Simulation summary

| crystal | symmetry | case | method | result | observed |
|---|---|---|---|---|---|
| WC-type tantalum mononitride(11-20) surface | - | 10.2 Å slab | DFT (PBE) | work function 4.4 eV | TaN (phase not stated): work function = 4.3 eV (film, approximate, gate metal) |
| PbCdSSe | R3m | (11-20) surface, 4.1 Å film | HSE03 | calculated smallest direct gap 2.815 eV | - |